DFT results

Cs2 Pb1 Pu1 Se4 (space group P2/m) | r2SCAN+rVV10 | main component Vzz of the EFG tensor at Pb 2.47 ×10²¹ V/m² | asymmetry parameter of the electric field gradient at Pb 0.41
Ag1 Au4 In1 (space group C2/m) | r2SCAN meta-GGA | bulk modulus B0 128 GPa